formula & space group & functional & remark & energy relative to the Cmce structure [meV/atom] \\
\hline
CoSi$_2$ (cobalt disilicide) & No. 139 & WC & doubtful: it includes the strain energy of another functional's geometry & 345.9 \\
α-quartz silica & No. 154 & DFT-PBE & doubtful: it includes the strain energy of another functional's geometry & -3.58 \\
litharge-type tin monoxide & - & DFT (LDA) & doubtful: it includes the strain energy of another functional's geometry & -142.7 \\